First-principles data

iron hemiboride(100) (space group I4/mcm, no. 140) (d_slab = 7.5 Å) was studied in PBEsol, where its net spin moment equals 1.26 μB/atom.

Rh₅AgIn₄(110) (space group P4/mmm, no. 123) (d_slab = 9.0 Å) was studied in HSE12s, where its theoretical bandgap energy equals 0.00 eV.

Within r2SCAN, LiYCu₂P₂(101̄0) (space group P3̄m1, no. 164) (d_slab = 10.2 Å) is found to have an electronic DOS in a window of about ±0.2 eV centered on the Fermi energy of 0.100 states/eV per atom.

Within HSE06, Cl on the B site (ClB) in Ba₂Pt₆BGe (space group R3̄m, no. 166) (substitution level 1/4) is found to have an electronic DOS in a window of about ±0.4 eV centered on the Fermi energy of 0.282 states/eV per atom.